DFT results

Mg2TeSO8 (space group P-4m2) by SevenNet-l3i5 (machine-learned potential) → volume 23.5 Å³/atom
Sr2CdGeN (space group P21/m), on the lattice of Sr2ZnGeN by vdW-DF2 → density of electronic states g(E) within roughly 0.2 eV on either side of the Fermi level 0.420 states/eV per atom
monoclinic Co₂BiAsS₂ (space group P2₁), in the unit cell of Ir₂BiAsS₂ by DFT (r2SCAN) → directionally averaged hole effective mass (harmonic mean) 0.555 m_e
tetragonal Pb₂RuTaO₆ (space group P4/mmm) by WC → magnetic moment per atom 0.10 Bohr magnetons per atom
In6GaAlN8 (space group P3m1), -1.2% biaxial strain in the (0001) plane by DFT (r2SCAN) → unit-cell parameter a 6.803 Å, c lattice constant 5.623 Å, mass density 6.615 g/cc, mean nearest-neighbour distance 2.000 Å, smallest first-neighbour distance of nitrogen 1.882 Å, distance from N to its farthest first-shell neighbor 2.173 Å
trigonal Ga₃B₃As₄P₂ (space group P3m1) by DFT (r2SCAN) → mass density 4.818 g/cc, mean nearest-neighbour distance 2.137 Å, unit-cell parameter a 3.641 Å, c lattice constant 18.11 Å, ⟨d_NN⟩ (P site, 4-fold coordination) 2.166 Å
rhombohedral In₃Al₂As₂Sb₃ (space group R3m) by DFT (r2SCAN) → volume 30.1 Å³/atom
triclinic C₅H₉Br₄Hg₂NO₂ (space group P1) by DFT-LDA (remark: doubtful: it includes the strain energy of another functional's geometry) → formation energy from the elements -0.55 eV per atom